{"formula": "Tl2WO4", "sg": "P-3m1", "case": "(01-11) surface", "xc": "r2SCAN", "remark": "perhaps lowered by a distortion", "surface formation energy [J/m²]": 0.13}
{"formula": "Pt₇Te(111) surface", "sg": "Fm3̄m", "xc": "r2SCAN+rVV10", "surface formation energy [J/m²]": 1.21}